Computed values

r2SCAN+U+rVV10 gives Cl₇NaTi₂ in P2₁/m, no. 11 an avg. Bader charge (Na) of 0.92 e, an avg. Bader charge (Ti) of 1.91 e and an avg. Bader charge (Cl) of -0.68 e.